| Formula | System | Functional | Softest optical mode frequency at q = 0 (negative if unstable) [cm-1] |
|---|---|---|---|
| α-Ta<sub>2</sub>C | -3.6% biaxial strain in the (0001) plane | PET-MAD-S 1.6 (machine-learned potential) | 122.8 |